Simulation summary

RPBE run on W substituting for Ni at the coincidence interface of NiAl(110) with Ru(0001), one solute atom per 0.93 nm², matched at 8:15 surface cells, rotated by 30°, Ru strained by -0.2% and -2.2% (remark: not checked against measurements; an idealized interface, with no sites tried inside the Ru) finished: segregation energy at the most stable site, relative to a substitutional site in bulk NiAl (negative = favorable segregation) = -0.83 eV
GGA-PBEsol run on Mg substituting for Ni at the Σ9 (221)[1-10] symmetric tilt grain boundary in CsCl-type NiAl, one solute atom per 0.74 nm² (remark: not checked against measurements) finished: segregation energy at the most stable site, relative to a substitutional site in bulk NiAl (negative = favorable segregation) = -0.62 eV